DFT results

Calculations on the reaction Rh(acac)(CO)2* + O* → Rh(CO)2* + CH3C(O)2CHC(CH3)O* on Rh(111) (acac: acetylacetonate) with harmonic transition-state theory on r2SCAN+rVV10//rev-vdW-DF2 (remark: the same calculation in rev-vdW-DF2 missed its lab check on barriers; a ligand is bound by another atom than usual; the saddle is only one stage's, and another may be higher; DFT didn't follow the whole path; the slab's lower magnetic state isn't used) yield a log10 of the backward rate constant in site⁻¹ s⁻¹ at 300 °C and unit coverages of 7.9.
With r2SCAN+rVV10//rev-vdW-DF2, we obtain for the reaction Ir(C2H4)2(Cp)* → Ir(cyclo[CCHCHCHCH])(C2H4)2* + H* on Ir(211) precovered with 7.7 NH per nm² (periodic surface cell of 1.82 square nanometres) (remark: the same calculation in rev-vdW-DF2 missed its lab check on clean surfaces' barriers; any barrier to entering the layer is left out) a transition-state energy relative to the gas-phase reactant of -0.64 eV.
Calculations on an O atom (bonded to 1 In, 1 Ga and 2 Zn; 3.75 Å from the defect) at interstitial H (charge -1; as a hydroxyl; nearest metals Zn at 2.3 Å, Zn at 2.4 Å, Zn at 2.5 Å, In at 2.5 Å and Zn at 2.8 Å) in a-InGaZnO (In:Ga:Zn = 5:1:6) with LAK on r2SCAN geometries (remark: such values missed their lab check; a learned potential made the glass; it may ionize in a larger cell; metals trap two of the electrons, and in HSE06 such forms are almost never as stable as charge +1) yield a ¹⁷O QCC (C_Q) of -1.55 MHz.
Calculations on interstitial H near the interface of Al2O3 on cation-terminated In0.5Ga0.5As(001) (0.6 Å into the amorphous Al2O3 from interface 1, the upper cation-terminated (001) face of In0.5Ga0.5As against Al2O3, bonded to 1 O at charge +1, bonded to 1 O at charge -1) with HSE06 (remark: one site in one model; one charge is only metastable; the H stays a proton, with its electrons on the stack's own atoms; not converged with the cell's size; this method missed its lab check; includes rebonding) yield a defect level above the In0.5Ga0.5As VBM for a change of charge from 0 to +1 with atoms frozen in the initial-state geometry of 0.95 eV, a Franck-Condon relaxation energy in charge state +1 after the vertical transition from 0 of 0.77 eV and a configuration-coordinate difference ΔQ between the +1 and 0 charge states of 13.6 amu^½ Å.
With r2SCAN+rVV10, we obtain for a zero-bias junction of w-ZnO(0001) with Zr-terminated ZrN(111) on both sides (8 cation planes thick, rock-salt ZrN strained to fit the film, single domain, planes counted from the interface that the polarization points away from) (remark: not checked against measurements; an interface reacted) an average Bader charge of the cations in cation plane 1 of 0.34 e, an average Bader charge of the cations in cation plane 2 of 1.26 e, an average Bader charge of the cations in cation plane 3 of 1.27 e, an average Bader charge of the cations in cation plane 4 of 1.27 e, an average Bader charge of the cations in cation plane 5 of 1.27 e and an average Bader charge of the cations in cation plane 6 of 1.27 e.
Calculations on one impact of a neutral 15 eV Ar atom on monolayer graphene in vacuum (normally incident, offset 0.1 Å from the centre of the widest interatomic gap at the top, straight-line path 1.32 Å from an outermost C and 1.36 Å from a second outermost C, T_s = 0 K) with r2SCAN molecular dynamics (remark: not checked against measurements; one trajectory, not a mean) yield a KE of reflected Ar of 1.44 eV, a fraction of incident energy retained by the reflected Ar of 9.6 %, a θ_out of reflected Ar w.r.t. the surface normal of 1 deg and a lab-frame scattering angle of reflected Ar w.r.t. its incident direction of 179 deg.
With HSE06 on r2SCAN geometries, we obtain for a Ga atom (bonded to 5 O; 3.51 Å from the defect) at an O vacancy (charge +2; the missing O was bonded to 2 Ga and 1 Zn; nearest metals Ga at 1.8 Å, Zn at 1.9 Å, Ga at 2.7 Å, Ga at 2.7 Å and Ga at 3.4 Å) in amorphous In-Ga-Zn oxide (In:Ga:Zn = 2:1:1) (remark: such values missed their lab check; a learned potential made the glass) a ⁷¹Ga quadrupole coupling constant (C_Q) of 9.3 MHz.
Calculations on an As–Sn defect pair (AsGa–SnGa) in GaAs (gallium arsenide) (charge 0, spin 1/2, about Cs symmetry, nucleus: As with 4 Ga at 2.44 to 2.45 Å, 5.57 Å from the atom with the most spin, mean of 2 alike) with HSE06 (remark: the isotropic part lacks core polarization; in a test radical the isotropic part was over 25% off the all-electron value) yield an isotropic hyperfine coupling to arsenic-75 of 52.1 MHz and a ⁷⁵As dipolar hyperfine coupling A_dip (A∥ = A_iso + 2A_dip) of 4.13 MHz.
Calculations on a single Sb adatom on Fe(100) with RPBE yield an energy change on swapping places with a surface atom of 0.894 eV.
Calculations on an Au-on-Al substitution (AuAl) in AlN (aluminum nitride) (charge-neutral, N↑ − N↓ = 2) with PBEsol (partly with r2SCAN force constants) + T-matrix (remark: not checked against measurements; leaves out scattering by the defect's spin or reorientation; rough, as its electronic state depends on the k-points; sensitive to a small gap between the defect's levels) yield a minimum resonant phonon-scattering frequency, sharp or broad, from the phase shifts δ(ω) of 1.4 THz.
With harmonic transition-state theory on rev-vdW-DF2, we obtain for the bond-breaking step that turns adsorbed Ti(CH3)Cl2 into adsorbed Ti(CH3)Cl plus chlorine adatom on N/Ti-terminated TiN(100) (remark: this method missed its lab check on barriers) a log10(k_f/s⁻¹) at 200 °C of 2.0, a log10(k_f/s⁻¹) at 300 °C of 3.8, a log10(k_f/s⁻¹) at 400 °C of 5.0 and a log10 of the backward rate constant in site⁻¹ s⁻¹ at 300 °C and unit coverages of 9.6.
Calculations on the recoil ejection of HfCl from the surface of Cl-modified hydroxylated m-HfO2(-111) (2.3 terminal + 2.3 bridging OH/nm², 3.1 OH/nm² replaced by Cl) (outward-normal kick to the whole HfCl group incl. shared ligands, 6 Hf-O, 1 Hf-Cl and 1 Cl-Hf bonds to the surface, Hf 2.51 Å below the highest atom, 1.31 nm² cell, 0 K) with r²SCAN (remark: not checked against measurements) yield a ΔE for removal of neutral HfCl to infinity (all atoms frozen) of 21.74 eV.